* CoNi3Te8 (space group R-3, no. 148): PBEsol formation energy -0.24 eV/atom